r2SCAN run on Sc₂Nb₂SnGe (Imma) finished: average nearest-neighbor distance around Sn (CN = 9) = 2.900 angstrom